Simulation summary

compound, space group, system, theory, remark, surface energy [J/m2]
tetragonal Pt₅Ru₃, "P4/mmm, No. 123", "(110)-oriented surface, 5.8 Å thick", r²SCAN, -, 2.5
orthorhombic As₂Ca, "Pnma, No. 62", "(010)-oriented surface, 3.8 Å thick", r²SCAN, -, 0.6
orthorhombic Pt₅W, "Cmmm, No. 65", "(010)-oriented surface, 5.9 Å thick", optB88-vdW, doubtful: it includes the strain energy of another functional's geometry, 2.0
tetragonal Bi₃InTe₄, "I4/mmm, No. 139", "(100)-oriented surface, 16.0 Å thick", HSE03, doubtful: it includes the strain energy of another functional's geometry, 0.2
tetragonal AuBr₆Cs₂Mn, "I4/mmm, No. 139", "(100)-oriented surface, 15.4 Å thick", r2SCAN+rVV10, doubtful: it includes the strain energy of another functional's geometry, 0.2
hexagonal CaCuIn, "P-62m, No. 189", "(10-10)-oriented surface, 19.1 Å thick", r2SCAN+SOC, doubtful: it includes the strain energy of another functional's geometry, 0.9
LaCuIn2, Cmcm, "(110) surface, 8.3 Å film", HSE, doubtful: it includes the strain energy of another functional's geometry, 1.0
La2Sc, R32, "(10-10) surface, 7.1 Å film", HSE12s+SOC, doubtful: it includes the strain energy of another functional's geometry, 0.8
tetragonal AgCuScY, "P4mm, No. 99", "(110)-oriented surface, 7.2 Å thick", r2SCAN+SOC, doubtful: it includes the strain energy of another functional's geometry, 1.2
rhombohedral Ag₂Al₂Co, "R3m, No. 160", "(11-20)-oriented surface, 5.6 Å thick", EAM (force field), -, 1.2
Pt5Ni4Cu, P4/mmm, "(110) surface, 5.7 Å film", r²SCAN, -, 2.2
rhombohedral Au₃CuMg₄, "R-3m, No. 166", "(11-20)-oriented surface, 9.1 Å thick", GGA-PBEsol, -, 1.0
Cu3Au-type MnNi₃, -, "(311)-oriented surface, 4.2 Å thick", HISS, doubtful: it includes the strain energy of another functional's geometry, 1.8
monoclinic Co₂Ni₈Pt, "C2/m, No. 12", "(001)-oriented surface, 10.7 Å thick", GGA-PBEsol, -, 2.9
orthorhombic AlAsInSb, "Pmn2₁, No. 31", "(100)-oriented surface, 6.5 Å thick", HSE12, doubtful: it includes the strain energy of another functional's geometry, 0.6
tetragonal FePt₂, "I4/mmm, No. 139", "(110)-oriented surface, 9.6 Å thick", rVV10, doubtful: it includes the strain energy of another functional's geometry, 2.2
cubic dicalcium stannide, -, "(110)-oriented surface, 10.6 Å thick", r²SCAN, -, 0.7
rhombohedral Mo₄Ta₃, "R-3m, No. 166", "(0001)-oriented surface, 13.0 Å thick", GGA-PBEsol, -, 3.7
hexagonal KSbZn, "P-6m2, No. 187", "(11-20)-oriented surface, 4.5 Å thick", optPBE-vdW, doubtful: it includes the strain energy of another functional's geometry, 0.5
rhombohedral Mo₆Ni₇, "R-3m, No. 166", "(10-11)-oriented surface, 8.0 Å thick", PET-OMat-S (machine-learned potential), -, 2.7
orthorhombic AgCa₄CuN₂, "Amm2, No. 38", "(010)-oriented surface, 3.5 Å thick", HSE, doubtful: it includes the strain energy of another functional's geometry, 0.8
tetragonal Br₅ClCs₂Ir, "I4mm, No. 107", "(100)-oriented surface, 3.7 Å thick", MACE-MPA-0 (machine-learned potential), -, 0.1
Rh6CuAl5, Cmmm, "(010) surface, 6.3 Å film", SOGGA, doubtful: it includes the strain energy of another functional's geometry, 2.5
rhombohedral BaSnO₃ (barium tin oxide), "R-3, No. 148", "(11-20)-oriented surface, 11.4 Å thick", r2SCAN+D3(BJ), -, 0.9